Calculated properties

hexagonal TiTaAlN (P-6m2, #187) | GAM | density of states within about 0.2 eV of the Fermi energy 0.404 states/eV per atom
Nb7Mo (P4/mmm), neutral Nb vacancy (site 2 of 4), 32-atom cell, Nb-rich | r²SCAN | energy of formation 3.0 eV
hexagonal Ti2PtAgAl2 (P-6m2, #187) | EAM (force field) | elastic stiffness constant C44 12.86 GPa | Poisson's ratio (Voigt–Reuss–Hill average) 0.381 | polycrystalline longitudinal sound velocity 4.230 km s⁻¹ | polycrystalline shear wave velocity 1.857 km s⁻¹ | elastic-constant Debye temperature T_D 242.2 K
Sc6IrO12 (R-3) | HSE12 | calculated largest energy gap near the Fermi level 2.753 eV | calculated E_LUMO − E_HOMO 2.564 eV | maximum local spin moment 1.520 μB